First-principles data

Formula & System & Method & Remark & Ti 2p3/2 core-level binding energy relative to E$_F$ (calibrated against one experimental peak) [eV] \\
\hline
clean TiN(100) & surface Ti atom (bonded to 5 N, and to N of the adsorbate; level with the adsorbate-free surface's top heavy atom; one of 3 alike) beside adsorbed atomic N, coverage 0.86 per nm² & r2SCAN ΔSCF on r2SCAN+rVV10 geometries & its lab check passed, but had no case like this; its calibration, in a metal, may not carry over; a bond of the surface opens & 454.92 \\